CuInTe₂ (copper indium telluride) [R3m]; LDA (remark: doubtful: it includes the strain energy of another functional's geometry); energy relative to the I-42d structure: 47.26 meV/atom
CuAu-ordered CuInS2 [P-4m2]; rSCAN (remark: doubtful: it includes the strain energy of another functional's geometry); energy relative to the I-42d structure: 1.17 meV/atom
ordered HgS₀.₅Se₀.₅ [P4̄m2]; SCAN+rVV10; energy relative to the I-42d structure: 2.84 meV/atom
CuAu-ordered copper indium diselenide; HSE06 (remark: doubtful: it includes the strain energy of another functional's geometry); energy relative to the I-42d structure: 0.96 meV/atom